Crystal & Space group & Functional & Remark & Enthalpy of mixing ΔH$_{mix}$ with respect to pure R$\bar{3}$m antimony and R$\bar{3}$m arsenic [meV/atom] \\
\hline
Sb3As & R3m & AM05 & doubtful: the cell and its end members may not have kept one structure & 5.721 \\